DFT results

- bare Ru(0001), S atom (bonded to C, and to Ru of the surface) of intact adsorbed COS, coverage 0.99 per nm²: r²SCAN ΔSCF on r²SCAN+rVV10 geometries (remark: not checked against measurements; at best metastable, as a reacted form is lower) S 2p3/2 binding energy shift relative to S bonded to C in gas-phase COS (work function of the adsorbate-free surface added) -2.01 eV, S 2p3/2 BE shift, initial-state part (adsorbate-free surface WF added, reference: S bonded to C in gas-phase COS) 1.40 eV, S 2p3/2 BE shift due to final-state effects, referenced to S bound to C in COS vapor (WF of the adsorbate-free surface added to the BE) -3.41 eV
- bilayer of GaSe-type Ga2SSe (Se-Ga-Ga-S from the bottom) on SnS2 in AbC AbbA stacking, sites lettered from the bottom, anions in capitals, strained to a common lattice: rev-vdW-DF2 with spin-orbit coupling (remark: not checked against measurements) E_VBM − E_vac (top-side vacuum, k at 0.25 of Γ→K) -6.219 eV, proportion of the valence-band-edge state localised in layer 1 from the bottom 9 %, proportion of the valence-band-edge state localised in layer 2 from the bottom 91 %, CBM at M vs. vacuum (top surface) -5.604 eV, CBM weight on layer 1 from the bottom 96 %, CBM weight on layer 2 from the bottom 4 %
- the aqueous cleavage of the Si-O bond of Si(NH2)3-OSiH3 (a cluster model of silicon oxynitride) by water (helped by NH3), 3 further explicit waters, etchant at 1 mol/L, associative path: ωB97M-V/SMD//B3LYP-D4 (remark: this method missed its lab check; in ωB97M-V/SMD it lies below a neighboring minimum, so is no barrier from that side) Gibbs free energy of the second transition state (H transfer) relative to the separated reactants at 25 °C 47.9 kJ/mol
- tetragonal zirconium silicate (I4_1/amd, #141), Ca(Zr) defect: DD-RSH-CAM (remark: a further charge may be stable) highest stable defect charge state 0.00 e, lowest charge state that is stable -2 e
- polar orthorhombic (Pca21) ZrO2 with Y on 6.25% of the cation sites and Nb on 6.25% of the cation sites, (001) film at +2% biaxial strain, one quasi-random Zr28Y2Nb2O64 cell, uniform polarization reversal through the tetragonal structure: r2SCAN (remark: not checked against measurements; the tetragonal structure is no minimum here, so the path may pass by others) relative energy of the reversed state (initial state = 0, dopants not redistributed) -3.2 meV per formula unit, switched charge density along c divided by two (Ps) 40.2 μC/cm²
- the aqueous cleavage of the Ta-O bond of TaO(OH)2-OTaO(OH)2 (a cluster model of Ta2O5) by OH⁻, 1 further explicit water, etchant at 1 mol/L, hydrolysis: ωB97M-V/SMD//B3LYP-D4 (remark: this method missed its lab check; the change with temperature is unreliable; the metal has fewer neighbors than in many solids, so may react far more easily than its film; the metal may hold too few waters; with so few waters the barrier may be far off; ωB97M-V's barriers on metals are below measured ones; forms with a further bridge, which can be much lower, were left out) maximum Gibbs energy rise from the reactants or any minimum to a later transition state at 80 °C 49.1 kJ/mol, log10 of the per-bond transition state theory rate in s⁻¹ at 80 °C in 1 M etchant 5.6
- Si(100)-(2×1), with one H on each dimer atom, etch step H2O2(g) → H2O (near the surface, with no covalent bond to it) + O (on a further Si and a further Si), with the surface's Si-Si parted (the first reaction of H2O2 near the Si-Si dimer bond of (*Si)2(*SiH)SiH; biaxially strained by -2%), 1.14 nm² cell: transition-state theory on HSE06-D3(BJ)//r²SCAN+rVV10 (remark: r2SCAN+rVV10 missed its lab check on barriers; another bond may react more easily) log10 of the reaction rate per free site in s⁻¹ from the gas phase at 1 Torr and 25 °C -14.1, log10 of the reaction rate per free site in s⁻¹ from the gas phase at 1 Torr and 250 °C -7.1, log10 of the reaction rate per free site in s⁻¹ from the gas phase at 1 Torr and 600 °C -3.2, log10 of the elementary-step rate constant in s⁻¹ from the adsorbed state at T = 25 °C -7.4, log10 of the elementary-step rate constant in s⁻¹ from the adsorbed state at T = 250 °C 0.6
- α-cristobalite SiO2(101) with 4.9 single silanols per nm², etch step (*NH)2(*O)SiF + HF(g) + NH3(g) → (*NH)2SiF2 + *OH + NH3(g) (HF breaking the Si-O back bond, with NH3 as the proton's relay; NH in place of two of the site's O neighbours), 1.63 nm² cell: r²SCAN+rVV10 (remark: the saddle covers only a later part of the step) outward dipole moment of the cell at the TS relative to the unreacted surface 0.23 e Å
- 4H-SiC(0001), with one OH on each top Si atom, band of the C-H stretch of CH3 bonded to N (one mode per cell) at the reacting site after the step O-H* + Hf(NMe2)4 → O-Hf(NMe2)3* + HNMe2, 1.0 nm² cell: r²SCAN+rVV10 (remark: an idealized termination; the product may have lower forms) ω_harm 3149 cm-1, fundamental frequency in the Morse oscillator model 3026 cm-1, harmonic frequency of the deuterated isotopologue (D replacing H) 2323 cm-1
- Si on Zn's site with added H near the interface of amorphous Al2O3 on ZnO(11-20), 2.4 Å into the ZnO from interface 1: r2SCAN (remark: one site in one model; not checked against measurements) energy released on binding a free H atom when EF lies at the top of the ZnO valence band 3.04 eV, binding energy relative to an isolated H atom with the Fermi level at midgap of ZnO (positive = bound) 2.42 eV, H removal energy referenced to the free atom at EF = Ev + Eg of ZnO (positive if bound) 1.80 eV
- single V atom on freestanding monolayer 1H-WSe2 with one W and its six coordinating Se atoms removed: rev-vdW-DF2 on r²SCAN+rVV10 geometries (remark: not checked against measurements; the empty opening is metastable; leaving the opening costs more) trans-sheet penetration energy barrier measured from the as-landed position 0.88 eV
- diamond-cubic Ge (Fd-3m), Bi on Ge's site next to Bi on Ge's site, in its lowest form at each charge: r2SCAN (remark: the pair may not be bound) trace of the relaxation volume tensor for q = +2, EF at the VBM 36.8 Å³, trace of the relaxation volume tensor for q = +2, EF at the CBM 51.7 Å³, biaxial strain coefficient of the formation energy ((001) plane, tensile strain positive) in charge state +2, Fermi energy at the valence-band maximum -215 meV/%, strain derivative of the defect formation energy for uniaxial stress along [110] (tensile strain positive), charge state +2, EF at the VBM, minimum over defect orientations -111 meV/%, formation energy change per unit tensile strain under [110] uniaxial stress, highest value over orientations, q = +2, EF at the valence band maximum -99 meV/%